First-principles data

step in which adsorbed C<sub>2</sub>H<sub>5</sub> and adsorbed O react to give adsorbed CH<sub>3</sub>CH and adsorbed OH on Ru(10-11) / RPBE//rev-vdW-DF2 (remark: not checked against measurements) / reaction energy with each species adsorbed separately 0.10 eV
the reaction SiHF3* → SiF3* + H* on Rh(111) / optB88-vdW//rev-vdW-DF2 (remark: not checked against measurements) / reaction energy with each species adsorbed separately -1.24 eV
step in which adsorbed CH<sub>3</sub>CH(CH<sub>3</sub>)NC(CH<sub>3</sub>)NC(CH<sub>2</sub>)CH<sub>3</sub> and adsorbed O react to give adsorbed CH<sub>3</sub>CH(CH<sub>2</sub>)NC(CH<sub>3</sub>)NC(CH<sub>2</sub>)CH<sub>3</sub> and adsorbed OH on Cu(111) / rev-vdW-DF2 (remark: not checked against measurements) / reaction energy with each species adsorbed separately 0.14 eV
step in which adsorbed NH<sub>3</sub> and adsorbed O react to give adsorbed NH<sub>2</sub> and adsorbed OH on Mo(321) / optB88-vdW//rev-vdW-DF2 (remark: not checked against measurements) / reaction energy with each species adsorbed separately -0.53 eV
bare C54-TiSi2(001), reaction [C2H3O2]* + Ru(tmm)(CO)3 → [C2H3O2]Ru(tmm)(CO)2* + CO (Ru(tmm)(CO)3 = tricarbonyl(trimethylenemethane)ruthenium) at a full inhibitor layer of acetic acid (bound by AcOH → C2H3O2* + H*; 3.2 per nm²), less one molecule per cell,, 1.57 nm² cell / rev-vdW-DF2//r2SCAN+rVV10 (remark: not checked against measurements; the slab has a lower form) / ΔE<sub>rxn</sub> (separated reactants → adsorbed products) 0.54 eV / ΔE, separated reactants → separated products 0.48 eV
dissociation of adsorbed CH<sub>3</sub>CO into adsorbed CH<sub>2</sub>CO and H on Zn-precovered Ir(111) (15.5 Zn atoms per nm²), 1.03 nm² surface supercell / optB88-vdW//rev-vdW-DF2 (remark: not checked against measurements) / reaction energy with each species adsorbed separately 1.15 eV
*AlH(CH<sub>3</sub>)<sub>2</sub> + *TiCl<sub>4</sub> → *AlH(CH<sub>3</sub>)<sub>2</sub>Cl + *TiCl<sub>3</sub> on Al-terminated Al<sub>3</sub>Ti(110) / r2SCAN+rVV10//rev-vdW-DF2 (remark: this method puts whole depositions too far uphill; may include the slab's own magnetism) / reaction energy with each species adsorbed separately 0.20 eV
amorphous Al2O3 with 7.2 OH per nm², reaction O-H* + Ta(NMe2)5 → O-Ta(NMe2)4* + HNMe2 (Ta(NMe2)5 = pentakis(dimethylamido)tantalum), 1.11 nm² cell / r2SCAN+rVV10 (remark: not checked against measurements; one patch of a glass that a learned potential made; other bonds change too; the slab has a lower form) / ΔE<sub>rxn</sub> (separated reactants → adsorbed products) -2.29 eV / ΔE, separated reactants → separated products -1.40 eV / desorption energy of the gaseous by-product 0.89 eV
amorphous SiO2 with 4.1 OH per nm², reaction O-[C3H9Si]* + Mo(NtBu)2(NMe2)2 → O-Mo(NtBu)2(NMe2)* + [C3H9Si]NMe2 (Mo(NtBu)2(NMe2)2 = bis(tert-butylimido)bis(dimethylamido)molybdenum) at a full inhibitor layer of (dimethylamino)trimethylsilane (bound by SiMe3(NMe2) + H* → SiC3H9* + C2H7N; 2.8 per nm²), 1.45 nm² cell / HSE06-D3(BJ)//r2SCAN+rVV10 (remark: not checked against measurements; one patch of a glass that a learned potential made; the slab has a lower form) / ΔE<sub>rxn</sub> (separated reactants → adsorbed products) 1.39 eV / ΔE, separated reactants → separated products 0.11 eV
amorphous SiBCN containing 8 atomic percent hydrogen (modeled as Si<sub>28</sub>B<sub>24</sub>N<sub>54</sub>C<sub>8</sub>H<sub>10</sub>), reaction Si-C + HBr → Si-Br + H-C of one molecule with one Si-C bond, at one 1.77 Å bond picked for a low product, with the attacked Si bonded to 2 N and 1 C, and the leaving C to 1 B and 2 Si at angles of 110° and 117° to the bond / r2SCAN on r2SCAN+rVV10 geometries (remark: the same calculation in r2SCAN+rVV10 missed its lab check on reaction energies; the glass is a bond-switching model; other bonds change too; this glass's gap and easiest reactions may be those of defects; the molecule splits at another bond first; the attacked bond doesn't fully break) / overall reaction energy from the free gas molecule and guest-free glass to the product (negative if downhill) -2.30 eV
*SiH<sub>2</sub>Cl<sub>2</sub> → *SiH<sub>2</sub>Cl + *Cl on t-WSi<sub>2</sub>(112) (tetragonal phase, Si-terminated) / r2SCAN+rVV10//rev-vdW-DF2 (remark: not checked against measurements) / reaction energy with each species adsorbed separately -1.41 eV
reaction Mo(N(CH3)2)* → Mo(CH3NCH2)* + H* on Si-terminated hexagonal MoSi2(10-11) / rev-vdW-DF2 (remark: this method puts whole depositions too far uphill) / reaction energy with each species adsorbed separately 0.17 eV
Si(100)-2×1:H, with a single H on every dimer atom, reaction HfCpCl3 → Hf(C5H5)Cl2* + Cl* (opening one of the surface's Si-Si bonds; HfCpCl3 = trichloro(cyclopentadienyl)hafnium), 1.18 nm² surface unit cell / rev-vdW-DF2//r2SCAN+rVV10 (remark: not checked against measurements) / ΔE<sub>rxn</sub> (separated reactants → adsorbed products) 0.49 eV
surface reaction COH* → CO* + H* on the Si-terminated MnP-type RhSi(011) surface (axes b < a < c) / RPBE//rev-vdW-DF2 (remark: not checked against measurements) / reaction energy with each species adsorbed separately -1.42 eV
clean (110) surface of tungsten, reaction Hf(NMe2)4 → C8H23HfN4* + H* (by C-H scission; Hf(NMe2)4 = tetrakis(dimethylamido)hafnium) at a full inhibitor layer of methanesulfonic acid (bound by MeSO3H → CH3SO3* + ½ H2; 6.1 per nm²), less one molecule per cell,, 1.48 nm² surface unit cell / optB88-vdW//r2SCAN+rVV10 (remark: not checked against measurements; a product has no bond to the surface, and might desorb; the inhibitors move aside, over an unknown barrier) / ΔE<sub>rxn</sub> (separated reactants → adsorbed products) -0.42 eV
Cl/Si<sub>0.5</sub>Ge<sub>0.5</sub>(100)-(2×1) (two Cl per dimer, one on each atom), reaction Cl* + AsH3 → AsH2* + HCl, 1.22 nm² surface unit cell / r2SCAN+rVV10 (remark: not checked against measurements; one random arrangement of the alloy) / ΔE<sub>rxn</sub> (separated reactants → adsorbed products) 0.24 eV / ΔE, separated reactants → separated products 0.27 eV / desorption energy of the gaseous by-product 0.03 eV